Within PBEsol, a neutral Ti interstitial in Zr2TiGeO8 in C222 (48-atom cell) is found to have a total magnetic moment per cell of 2 μ_B and a largest atomic spin magnetic moment of 0.359 μ_B.

An In dopant on a Mg site (site 2 of 2) in orthorhombic Mg<sub>2</sub>ZnSn<sub>5</sub>O<sub>8</sub> in Pmm2, no. 25 (1 in 4) was studied in r2SCAN (remark: doubtful), where its total magnetic moment per cell equals 0.000 μ_B and its largest atomic spin magnetic moment equals 0.000 μ_B.

A Hg dopant on a Ga site (site 1 of 3) in m-GaTe (5.56% Hg) was studied in r2SCAN+D3(BJ) (remark: doubtful), where its total magnetic moment per cell equals 0.251 μ_B and its largest atomic spin magnetic moment equals 0.031 μ_B.

A neutral La-on-Ba antisite in BaLaF5 in C2/c (28-atom cell) was studied in optB88-vdW, where its total magnetic moment per cell equals 1 μ_B and its largest atomic spin magnetic moment equals 0.447 μ_B.

Within r2SCAN, a Si dopant on a Bi site in monoclinic MnBiSe<sub>2</sub>I in C2/m, no. 12 (25% Si) (remark: not the ground state) is found to have a total magnetic moment per cell of 19 μ_B and a largest atomic spin magnetic moment of 4.588 μ_B.

Within HSE06, a Pb dopant on a Tl site (site 1 of 2) in tetragonal Tl<sub>6</sub>SBr<sub>4</sub> in P4/mnc, no. 128 (1 in 24) (remark: doubtful) is found to have a total magnetic moment per cell of 1 μ_B.

Within DD-RSH-CAM, As substituting for O (site 1 of 2) in ramsdellite TiO2 in Pnma (1 in 16) is found to have a total magnetic moment per cell of 1 μ_B and a largest atomic spin magnetic moment of 0.397 μ_B.

A Br dopant on an O site in monoclinic AgNCO in P2<sub>1</sub>/m, no. 11 (1 in 8) was studied in rev-vdW-DF2 (remark: doubtful: the cell isn't fully relaxed), where its total magnetic moment per cell equals 0.980 μ_B and its largest atomic spin magnetic moment equals 0.209 μ_B.